First-principles data

tungsten(IV) sulfide, ultrathin sheet, bilayer, parallel stacking, S over W by LAK (remark: doubtful) -> conduction band minimum below the vacuum level 3.88 eV
gallium monoselenide, ultrathin sheet, parallel bilayer, Se-on-Se stacking by rev-vdW-DF2 -> conduction band minimum below the vacuum level 4.27 eV